DFT results

| Crystal | System | Method | Remark | Result |
|---|---|---|---|---|
| amorphous Al2O3/amorphous InGaZnO4 heterostructure | O atom (bonded to 1 Ga at 1.82 Å, 1 Al at 1.82 Å and 1 In at 2.15 Å; 2.6 Å from the defect's centre; 0.2 Å into the amorphous Al2O3 from the interface) at an O vacancy with added N (charge -1; 2.6 Å into the amorphous Al2O3 from the interface) in a stack | r²SCAN ΔSCF on HSE06 geometries | atoms' shifts narrowly missed their lab check; one small model of the interface; includes a wider rearrangement of the stack; the band offset between the layers probably has the wrong sign | core-level O 1s binding-energy shift (relative to the mean line inside the amorphous InGaZnO4 without the defect) 0.22 eV |
| adsorbate-free W (110) facet | O atom (bonded to 3 W of the surface) of reacted NO (split into N (on W) and O (on W)), coverage 0.88 per nm² | RPBE ΔSCF on r²SCAN+rVV10 geometries | not checked against measurements; other products may be lower | core-level O 1s binding-energy shift (relative to O bonded to 2 H in gaseous H2O, after adding the adsorbate-free surface's work function) -4.58 eV |
| amorphous gallium-zinc oxide (1:2 Ga:Zn) | O atom (neighbours Ga at 1.86 Å (which has 4 O), Zn at 1.95 Å (4 O), Zn at 1.97 Å (4 O), Zn at 2.20 Å (4 O)), defect-free, quenched sample 2 | LAK ΔSCF on r²SCAN geometries | not checked against measurements; a learned potential made the glass | core-level O 1s binding-energy shift (relative to its element's mean in the defect-free film) 0.35 eV |
| amorphous Ga2O3 | O atom (neighbours Ga at 1.86 Å (which has 4 O), Ga at 1.88 Å (5 O), Ga at 2.00 Å (6 O); H at 2.19 Å; 2.19 Å from the defect) at an O vacancy holding two H (charge 0; as two H on metals; the missing O was bonded to 4 Ga; nearest metals Ga at 1.8 Å, Ga at 2.1 Å, Ga at 2.2 Å, Ga at 2.3 Å and Ga at 3.2 Å) | HSE06 ΔSCF on r²SCAN geometries | not checked against measurements; a learned potential made the glass | core-level O 1s binding-energy shift (relative to its element's mean in the defect-free film) -0.08 eV |